Simulation summary

* OH-terminated m-HfO2(-111) (terminal OH: 2.3 nm⁻², bridging OH: 2.3 nm⁻²), C atom (in C12H30HfN3; bonded to 2 H, N and C; one of 5 alike) of the adsorbed product of the step O-H* + Hf(NEt2)4 → O-Hf(NEt2)3* + HNEt2, coverage 0.76 per nm²: HSE06 ΔSCF on r2SCAN+rVV10 geometries (remark: not checked against measurements; the product may have lower forms) core-level C 1s binding-energy shift (relative to C bonded to 2 H, N and C in gaseous Hf(NEt2)4, a mean over 8 such atoms) -0.12 eV
* α-cristobalite SiO2(101) with 4.9 Q³ silanols/nm², C atom (in C2H7GaN; bonded to 2 H, C and Ga) of the adsorbed product of the step O-GaEt2* + NH3 → O-GaEt(NH2)* + C2H6 (earlier: GaEt3 binds at O-H and loses Et as C2H6), coverage 0.61 per nm²: HSE06 ΔSCF on r2SCAN+rVV10 geometries (remark: not checked against measurements; the product may have lower forms) core-level C 1s binding-energy shift (relative to C bonded to 2 H, C and Ga in gaseous GaEt3) 0.46 eV